Formula	Symmetry	System	Functional	Maximum displacement of a host atom from its unrelaxed position [angstrom]
WGe2	I4/mmm	neutral H interstitial, 48-atom cell	DFT-PBEsol	0.171
monoclinic W2ZnMgO8	P2, monoclinic	neutral V_{O} defect (site 3 of 4), 24-atom cell	DFT-PBE	0.194
Ti4ZnSnN2	P-6m2	neutral Ti interstitial, 32-atom cell	DFT (LDA)	1.025
rhombohedral chromium trifluoride	R-3c, rhombohedral	neutral Cr_{i} defect, 32-atom cell	DFT (r2SCAN)	0.162
orthorhombic CuThRbS3	Cmcm, orthorhombic	neutral H_{i} defect, 36-atom cell	DFT (r2SCAN)	0.086
trigonal PtSnS2Se2	P3m1, trigonal	neutral Sn_{i} defect, 24-atom cell	PBE+D3(BJ)	1.787
rock-salt hafnium monocarbide	Fm-3m, cubic	neutral B_{i} defect, 32-atom cell	DFT (r2SCAN)	0.240
ZrTi4N5	R-3m	neutral N interstitial, 40-atom cell	DFT (r2SCAN)	0.651
Ga4PAs3	Pmm2	neutral Ga interstitial, 32-atom cell	DFT-PBEsol	0.186
cubic In3AlP4	P-43m, cubic	neutral P_{i} defect, 32-atom cell	DFT (r2SCAN)	1.245
In3GaN4	P63mc	neutral O interstitial, 32-atom cell	DFT (LDA)	0.577
AlGaF6	P4/mmm	neutral Al interstitial, 32-atom cell	DFT-PBEsol	0.179
PbGe7	P3m1	neutral F interstitial, 32-atom cell	DFT-PBE	0.971
tetragonal GaInCdSe4	I-4, tetragonal	neutral Li_{i} defect, 35-atom cell	DFT-PBE	0.161
rhombohedral Zn2CdMg2O5	R3m, rhombohedral	neutral Zn_{i} defect, 30-atom cell	DFT-PBE	0.406
GeSi2C2Sn	I-4m2	neutral C interstitial, 54-atom cell	DFT-PBEsol	1.101